Calculated properties

| formula | system | theory | remark | EB(Ga 2p3/2) (adsorbate-free surface E_vac = 0, calibrated to one experimental line) [eV] |
|---|---|---|---|---|
| clean GaAs(110) slab | surface Ga atom (bonded to 3 As, and to F of the adsorbate; 0.2 Å below the adsorbate-free surface's top heavy atom) beside reacted F2 (split into F (on As) and F (on Ga)), θ = 0.74 nm⁻² | r2SCAN ΔSCF on r2SCAN+rVV10 geometries | its lab check passed, but had no case like this; its calibration, in a metal, may not carry over; other products may be lower | 1121.78 |
| bare (010) face of beta-Ga2O3 | surface Ga atom (bonded to 3 O, and to O of the adsorbate; level with the adsorbate-free surface's top heavy atom) beside the adsorbed product of the step H2O → OH* + H* (H2O dissociates at a bond to H), θ = 0.73 nm⁻² | HSE06 ΔSCF on r2SCAN+rVV10 geometries | its lab check passed, but had no case like this; the surface is metastable, as it has a lower form; its calibration, in a metal, may not carry over; the product may have lower forms | 1123.40 |
| clean GaN(10-10) slab | surface Ga atom (bonded to 3 N, and to O of the adsorbate; level with the adsorbate-free surface's top heavy atom) beside intact adsorbed W(CO)6, θ = 1.01 nm⁻² | r2SCAN ΔSCF on r2SCAN+rVV10 geometries | its lab check passed, but had no case like this; its calibration, in a metal, may not carry over; at best metastable, as a reacted form is lower | 1121.99 |